| Formula | Space group | Functional | Result |
|---|---|---|---|
| CaYAg2 | P4/mmm | DFT (r2SCAN) | reflectance (450 nm) 35 %; reflectance (550 nm) 48 %; reflectance (633 nm) 47 %; reflectance (650 nm) 53 % |
| BaPt2SnSb | P21/m | DFT (r2SCAN) | states at the Fermi level 0.45 per eV per atom |
| InTi<sub>4</sub>N<sub>2</sub>S | #187 | DFT (r2SCAN) | absorption of a small sphere in water (400 to 700 nm) 17 μm²/μm³; absorption of a small sphere in water (700 to 1350 nm) 5.3 μm²/μm³ |
| PtAgAu | C2/m | DFT (r2SCAN) | width of hyperbolic range 0.00 eV; mean interband ε2 from 800 to 2500 nm 31 |